DFT-r2SCAN run on RuSi (Pm-3m), self-supporting film (orientation (111), thickness 0.76 nm), 9-atomic-layer slab, Si termination on both surfaces, 300 K, current ∥ [10-1] (remark: not checked against measurements) finished: ballistic conductance per width (Fermi level shifted by -0.2 eV) = 7.63 G₀/nm, ballistic conductance per width (Fermi level shifted by -0.1 eV) = 6.98 G₀/nm, ballistic conductance per width (Fermi level shifted by +0.1 eV) = 6.08 G₀/nm, ballistic conductance per width (Fermi level shifted by +0.2 eV) = 4.44 G₀/nm
PBEsol on rescaled r²SCAN geometries run on MoSi2 (I4/mmm), self-supporting film (orientation (101), thickness 1.78 nm), atomic layers: 18, termination: Si on Mo (both faces), unrelaxed first interlayer spacing: 0.99 Å, temperature: 300 K, current direction: [1-1-1] (remark: not checked against measurements) finished: ballistic conductance per width (Fermi level shifted by -0.2 eV) = 7.86 G₀/nm, ballistic conductance per width (Fermi level shifted by -0.1 eV) = 7.24 G₀/nm, ballistic conductance per width (Fermi level shifted by +0.1 eV) = 6.60 G₀/nm, ballistic conductance per width (Fermi level shifted by +0.2 eV) = 5.52 G₀/nm
DFT-r2SCAN run on CoSi (P2_13), self-supporting film (orientation (100), thickness 1.1 nm), 20 atomic layers, Co/Si termination on both surfaces, each cut 0.87 Å above the next Co/Si layer, ordered H adlayer on the top surface at 5.2 atoms/nm², T = 300 K, transport along the higher-conductance in-plane <100> direction (remark: not checked against measurements; magnetic here, unlike the bulk, perhaps spuriously; functionals differ widely on its moments) finished: ballistic conductance per width = 3.00 G₀/nm, ballistic conductance per cross-sectional area = 0.212 ×10¹⁵ S/m², ratio to the bulk's ballistic conductance per area = 3.23, ratio to the bulk's conductivity (at the same constant relaxation time) = 4.43, share of the ballistic conductance in the majority spin channel = 72 %, ratio to the clean film's ballistic conductance (along the same crystal direction) = 0.837
PBEsol + non-self-consistent spin-orbit coupling on rescaled r²SCAN geometries run on Os (P63/mmc), free-standing 0.47 nm thick (10-10) film, 4 atomic layers, both faces Os-terminated and cut 0.79 Å above the next layer, 300 K, current along [0001] (remark: not checked against measurements) finished: ballistic conductance per width = 7.16 G₀/nm, ballistic conductance per cross-sectional area = 1.17 ×10¹⁵ S/m², ratio to the bulk's ballistic conductance per area = 0.842, ratio to the bulk's conductivity (at the same constant relaxation time) = 0.488
DFT-r2SCAN run on Ag (Fm-3m), self-supporting film (orientation (100), thickness 1.85 nm), 9 atomic layers thick, [011] transport direction, T = 300 K (remark: not checked against measurements) finished: ballistic conductance per width = 20.6 G₀/nm, ballistic conductance per cross-sectional area = 0.864 ×10¹⁵ S/m², ratio to the bulk's ballistic conductance per area = 0.952, ratio to the bulk's conductivity (at the same constant relaxation time) = 0.890
PBEsol on rescaled r²SCAN geometries run on CoSi2 (Fm-3m), free-standing 0.61 nm thick (111) film, 6 atomic layers, both faces Si-terminated and cut 0.77 Å above the next Co layer, with 8.2 H atoms/nm² adsorbed in an ordered layer on the top face, 300 K, current along [1-21] (remark: not checked against measurements) finished: ballistic conductance per width (Fermi level shifted by -0.2 eV) = 5.65 G₀/nm, ballistic conductance per width (Fermi level shifted by -0.1 eV) = 4.92 G₀/nm, ballistic conductance per width (Fermi level shifted by +0.1 eV) = 4.12 G₀/nm, ballistic conductance per width (Fermi level shifted by +0.2 eV) = 4.19 G₀/nm
RPBE on rescaled r²SCAN geometries run on Ta (Im-3m), self-supporting film (orientation (110), thickness 0.23 nm), 1 atom thick, at 300 K, current in the [001] direction (remark: not checked against measurements) finished: ballistic conductance per width = 8.00 G₀/nm, ballistic conductance per cross-sectional area = 2.63 ×10¹⁵ S/m², ratio to the bulk's ballistic conductance per area = 1.51, ratio to the bulk's conductivity (at the same constant relaxation time) = 1.61
PBEsol on rescaled r²SCAN geometries run on Mo3Si (Pm-3n), self-supporting film (orientation (110), thickness 0.43 nm), 5-atomic-layer slab, Si termination on both surfaces, 300 K, current ∥ [001] (remark: not checked against measurements) finished: ballistic conductance per width (Fermi level shifted by -0.2 eV) = 4.01 G₀/nm, ballistic conductance per width (Fermi level shifted by -0.1 eV) = 3.32 G₀/nm, ballistic conductance per width (Fermi level shifted by +0.1 eV) = 2.32 G₀/nm, ballistic conductance per width (Fermi level shifted by +0.2 eV) = 2.10 G₀/nm
RPBE on rescaled r²SCAN geometries run on TiN (Fm-3m), self-supporting film (orientation (100), thickness 0.64 nm), 3 atomic planes, ordered array of 5.6 N adatoms per nm² on the upper surface, at 300 K, current flow in the [011] direction (remark: not checked against measurements) finished: ballistic conductance per width (Fermi level shifted by -0.2 eV) = 5.67 G₀/nm, ballistic conductance per width (Fermi level shifted by -0.1 eV) = 6.91 G₀/nm, ballistic conductance per width (Fermi level shifted by +0.1 eV) = 7.46 G₀/nm, ballistic conductance per width (Fermi level shifted by +0.2 eV) = 8.59 G₀/nm
PBEsol + non-self-consistent spin-orbit coupling on rescaled r²SCAN geometries run on NbAs (I41md), free-standing 1.18 nm thick (001) film, 8 atomic layers, unlike faces with the top one Nb-terminated, with 8.3 N atoms/nm² adsorbed in an ordered layer on the top face, 300 K, current along the more conductive in-plane <100> axis (remark: not checked against measurements) finished: ballistic conductance per width (Fermi level shifted by -0.2 eV) = 8.07 G₀/nm, ballistic conductance per width (Fermi level shifted by -0.1 eV) = 8.05 G₀/nm, ballistic conductance per width (Fermi level shifted by +0.1 eV) = 5.12 G₀/nm, ballistic conductance per width (Fermi level shifted by +0.2 eV) = 4.53 G₀/nm
DFT-r2SCAN run on Ir (Fm-3m), free-standing 0.96 nm thick (100) film, 5 atomic layers, 300 K, current along [011] (remark: not checked against measurements) finished: ballistic conductance per width (Fermi level shifted by -0.2 eV) = 21.2 G₀/nm, ballistic conductance per width (Fermi level shifted by -0.1 eV) = 21.0 G₀/nm, ballistic conductance per width (Fermi level shifted by +0.1 eV) = 20.8 G₀/nm, ballistic conductance per width (Fermi level shifted by +0.2 eV) = 21.2 G₀/nm
PBEsol + non-self-consistent spin-orbit coupling on rescaled r²SCAN geometries run on WC (P-6m2), self-supporting film (orientation (0001), thickness 1.28 nm), 9-atomic-layer slab, W termination on both surfaces, 300 K, current ∥ [1-100] (remark: not checked against measurements) finished: ballistic conductance per width = 7.05 G₀/nm, ballistic conductance per cross-sectional area = 0.429 ×10¹⁵ S/m², ratio to the bulk's ballistic conductance per area = 1.44, ratio to the bulk's conductivity (at the same constant relaxation time) = 1.46
PBEsol on rescaled r²SCAN geometries run on TiSi (Pnma), self-supporting film (orientation (100), thickness 0.33 nm), atomic layers: 4, termination: Ti on Si (both faces), unrelaxed first interlayer spacing: 0.86 Å, temperature: 300 K, current direction: [010] (remark: not checked against measurements; very sensitive to the Fermi level) finished: ballistic conductance per width = 1.17 G₀/nm, ballistic conductance per cross-sectional area = 0.279 ×10¹⁵ S/m², ratio to the bulk's ballistic conductance per area = 1.06, ratio to the bulk's conductivity (at the same constant relaxation time) = 0.671
RPBE on rescaled r²SCAN geometries run on TiSi2 (Fddd), self-supporting film (orientation (001), thickness 1.07 nm), axes a, b, c in increasing length, film of 5 atomic layers with an ordered N adsorbate layer of 5.1 atoms per nm² on top, conduction along [1-10] at 300 K (remark: not checked against measurements) finished: ballistic conductance per width = 4.81 G₀/nm, ballistic conductance per cross-sectional area = 0.346 ×10¹⁵ S/m², ratio to the bulk's ballistic conductance per area = 0.565, ratio to the bulk's conductivity (at the same constant relaxation time) = 0.313
PBEsol + non-self-consistent spin-orbit coupling run on Pt (Fm-3m), self-supporting film (orientation (111), thickness 2.94 nm), 13 atomic layers thick, [1-21] transport direction, T = 300 K (remark: not checked against measurements) finished: ballistic conductance per width (Fermi level shifted by -0.2 eV) = 60.3 G₀/nm, ballistic conductance per width (Fermi level shifted by -0.1 eV) = 62.4 G₀/nm, ballistic conductance per width (Fermi level shifted by +0.1 eV) = 49.0 G₀/nm, ballistic conductance per width (Fermi level shifted by +0.2 eV) = 44.4 G₀/nm
RPBE on rescaled r²SCAN geometries run on Rh (Fm-3m), self-supporting film (orientation (110), thickness 0.67 nm), 5 atomic planes, ordered array of 9.8 H adatoms per nm² on the upper surface, at 300 K, current flow in the [001] direction (remark: not checked against measurements; functionals differ widely on its moments) finished: ballistic conductance per width = 9.94 G₀/nm, ballistic conductance per cross-sectional area = 1.13 ×10¹⁵ S/m², ratio to the bulk's ballistic conductance per area = 0.485, ratio to the bulk's conductivity (at the same constant relaxation time) = 0.239, ratio to the clean film's ballistic conductance (along the same crystal direction) = 0.728
RPBE on rescaled r²SCAN geometries run on IrAl (Pm-3m), self-supporting film (orientation (110), thickness 0.42 nm), 2 atomic layers thick, [1-10] transport direction, T = 300 K (remark: not checked against measurements) finished: ballistic conductance per width (Fermi level shifted by -0.2 eV) = 7.03 G₀/nm, ballistic conductance per width (Fermi level shifted by -0.1 eV) = 7.48 G₀/nm, ballistic conductance per width (Fermi level shifted by +0.1 eV) = 7.33 G₀/nm, ballistic conductance per width (Fermi level shifted by +0.2 eV) = 6.77 G₀/nm
PBEsol on rescaled r²SCAN geometries run on MoP (P-6m2), free-standing 1.75 nm thick (0001) film, 11 atomic layers, both faces Mo-terminated, with 5.5 N atoms/nm² adsorbed in an ordered layer on the top face, 300 K, current along [1-100] (remark: not checked against measurements) finished: ballistic conductance per width (Fermi level shifted by -0.2 eV) = 12.1 G₀/nm, ballistic conductance per width (Fermi level shifted by -0.1 eV) = 11.4 G₀/nm, ballistic conductance per width (Fermi level shifted by +0.1 eV) = 10.7 G₀/nm, ballistic conductance per width (Fermi level shifted by +0.2 eV) = 10.5 G₀/nm
PBEsol on rescaled r²SCAN geometries run on Au (Fm-3m), self-supporting film (orientation (110), thickness 0.44 nm), 3 atomic layers thick, [001] transport direction, T = 300 K (remark: not checked against measurements) finished: ballistic conductance per width (Fermi level shifted by -0.2 eV) = 4.78 G₀/nm, ballistic conductance per width (Fermi level shifted by -0.1 eV) = 4.94 G₀/nm, ballistic conductance per width (Fermi level shifted by +0.1 eV) = 5.20 G₀/nm, ballistic conductance per width (Fermi level shifted by +0.2 eV) = 5.30 G₀/nm
PBEsol on rescaled r²SCAN geometries run on NiSi (Pnma), self-supporting film (orientation (100), thickness 0.77 nm), 12 atomic planes, both sides ending in Si 0.87 Å above the adjacent Ni plane as cut, ordered F overlayer adsorbed on the upper side at 5.4 atoms nm⁻², current in the [001] direction at 300 K (remark: not checked against measurements) finished: ballistic conductance per width (Fermi level shifted by -0.2 eV) = 4.51 G₀/nm, ballistic conductance per width (Fermi level shifted by -0.1 eV) = 4.32 G₀/nm, ballistic conductance per width (Fermi level shifted by +0.1 eV) = 4.58 G₀/nm, ballistic conductance per width (Fermi level shifted by +0.2 eV) = 3.73 G₀/nm
DFT-r2SCAN run on NiAl (Pm-3m), self-supporting film (orientation (110), thickness 2.23 nm), 11 atomic layers thick, [1-10] transport direction, T = 300 K (remark: not checked against measurements) finished: ballistic conductance per width = 25.7 G₀/nm, ballistic conductance per cross-sectional area = 0.894 ×10¹⁵ S/m², ratio to the bulk's ballistic conductance per area = 0.870, ratio to the bulk's conductivity (at the same constant relaxation time) = 0.758
RPBE on rescaled r²SCAN geometries run on W (Im-3m), self-supporting film (orientation (111), thickness 1.19 nm), 13 atomic layers thick, [1-21] transport direction, T = 300 K (remark: not checked against measurements) finished: ballistic conductance per width (Fermi level shifted by -0.2 eV) = 8.53 G₀/nm, ballistic conductance per width (Fermi level shifted by -0.1 eV) = 7.11 G₀/nm, ballistic conductance per width (Fermi level shifted by +0.1 eV) = 6.60 G₀/nm, ballistic conductance per width (Fermi level shifted by +0.2 eV) = 5.65 G₀/nm
PBEsol + non-self-consistent spin-orbit coupling on rescaled r²SCAN geometries run on Nb (Im-3m), free-standing 1.41 nm thick (110) film, 6 atomic layers, 300 K, current along [1-1-1] (remark: not checked against measurements) finished: ballistic conductance per width (Fermi level shifted by -0.2 eV) = 28.2 G₀/nm, ballistic conductance per width (Fermi level shifted by -0.1 eV) = 26.4 G₀/nm, ballistic conductance per width (Fermi level shifted by +0.1 eV) = 23.8 G₀/nm, ballistic conductance per width (Fermi level shifted by +0.2 eV) = 22.9 G₀/nm
r²SCAN on rescaled PBEsol geometries run on CoAl (Pm-3m), free-standing 1 nm thick (110) film, 5 atomic layers, 300 K, current along [1-10] (remark: not checked against measurements) finished: ballistic conductance per width (Fermi level shifted by -0.2 eV) = 7.54 G₀/nm, ballistic conductance per width (Fermi level shifted by -0.1 eV) = 7.69 G₀/nm, ballistic conductance per width (Fermi level shifted by +0.1 eV) = 5.01 G₀/nm, ballistic conductance per width (Fermi level shifted by +0.2 eV) = 5.49 G₀/nm
RPBE on rescaled r²SCAN geometries run on Mo2N (I4_1/amd), self-supporting film (orientation (100), thickness 0.64 nm), 3 atomic layers thick, [010] transport direction, T = 300 K (remark: not checked against measurements) finished: ballistic conductance per width (Fermi level shifted by -0.2 eV) = 5.33 G₀/nm, ballistic conductance per width (Fermi level shifted by -0.1 eV) = 5.69 G₀/nm, ballistic conductance per width (Fermi level shifted by +0.1 eV) = 4.12 G₀/nm, ballistic conductance per width (Fermi level shifted by +0.2 eV) = 5.86 G₀/nm
RPBE on rescaled r²SCAN geometries run on RuAl (Pm-3m), self-supporting film (orientation (111), thickness 1.81 nm), 21-atomic-layer slab, Al termination on both surfaces, 300 K, current ∥ [10-1] (remark: not checked against measurements) finished: ballistic conductance per width (Fermi level shifted by -0.2 eV) = 20.7 G₀/nm, ballistic conductance per width (Fermi level shifted by -0.1 eV) = 20.6 G₀/nm, ballistic conductance per width (Fermi level shifted by +0.1 eV) = 17.5 G₀/nm, ballistic conductance per width (Fermi level shifted by +0.2 eV) = 15.3 G₀/nm
PBEsol on rescaled r²SCAN geometries run on TaN (P-6m2), self-supporting film (orientation (0001), thickness 0.43 nm), 3-atomic-layer slab, Ta termination on both surfaces, 300 K, current ∥ [1-100] (remark: not checked against measurements; functionals differ widely on its moments) finished: ballistic conductance per width = 8.23 G₀/nm, ballistic conductance per cross-sectional area = 1.48 ×10¹⁵ S/m², ratio to the bulk's ballistic conductance per area = 31.9, ratio to the bulk's conductivity (at the same constant relaxation time) = 25.7
DFT-r2SCAN run on TaP (I4_1md), self-supporting film (orientation (112), thickness 0.65 nm), 6-atomic-layer slab, asymmetrically terminated, topmost layer Ta, 300 K, J ∥ [1-10] (remark: not checked against measurements; magnetic here, unlike the bulk, perhaps spuriously; functionals differ widely on its moments) finished: ballistic conductance per width = 1.74 G₀/nm, ballistic conductance per cross-sectional area = 0.207 ×10¹⁵ S/m², ratio to the bulk's ballistic conductance per area = 3.83, ratio to the bulk's conductivity (at the same constant relaxation time) = 1.29, share of the ballistic conductance in the majority spin channel = 56 %
DFT-r2SCAN run on Mo3Al (Pm-3n), self-supporting film (orientation (100), thickness 0.43 nm), 3-atomic-layer slab, Al/Mo termination on both surfaces, T = 300 K, transport along the higher-conductivity in-plane <100> direction (remark: not checked against measurements; magnetic here, unlike the bulk, perhaps spuriously; functionals differ widely on its moments) finished: ballistic conductance per width (Fermi level shifted by -0.2 eV) = 4.98 G₀/nm, ballistic conductance per width (Fermi level shifted by -0.1 eV) = 4.90 G₀/nm, ballistic conductance per width (Fermi level shifted by +0.1 eV) = 4.00 G₀/nm, ballistic conductance per width (Fermi level shifted by +0.2 eV) = 3.96 G₀/nm
PBEsol + non-self-consistent spin-orbit coupling on rescaled r²SCAN geometries run on Ru (P6_3/mmc), self-supporting film (orientation (10-10), thickness 0.7 nm), conduction along [0001] at 300 K, 6 layers of atoms, each face ending in Ru and cut 0.78 Å above the layer beneath (remark: not checked against measurements; functionals differ widely on its moments) finished: ballistic conductance per width = 12.0 G₀/nm, ballistic conductance per cross-sectional area = 1.33 ×10¹⁵ S/m², ratio to the bulk's ballistic conductance per area = 0.798, ratio to the bulk's conductivity (at the same constant relaxation time) = 0.363
RPBE on rescaled r²SCAN geometries run on CuAl2 (I4/mcm), free-standing 2.26 nm thick (110) film, 21 atomic layers, both faces Al-terminated and cut 1.35 Å above the next Al layer, 300 K, current along [001] (remark: not checked against measurements) finished: ballistic conductance per width = 23.6 G₀/nm, ballistic conductance per cross-sectional area = 0.792 ×10¹⁵ S/m², ratio to the bulk's ballistic conductance per area = 0.701, ratio to the bulk's conductivity (at the same constant relaxation time) = 0.527
PBEsol + non-self-consistent spin-orbit coupling on rescaled r²SCAN geometries run on WSi2 (I4/mmm), self-supporting film (orientation (110), thickness 0.91 nm), 4 atomic layers thick, [1-10] transport direction, T = 300 K (remark: not checked against measurements) finished: ballistic conductance per width (Fermi level shifted by -0.2 eV) = 6.19 G₀/nm, ballistic conductance per width (Fermi level shifted by -0.1 eV) = 6.58 G₀/nm, ballistic conductance per width (Fermi level shifted by +0.1 eV) = 5.53 G₀/nm, ballistic conductance per width (Fermi level shifted by +0.2 eV) = 5.36 G₀/nm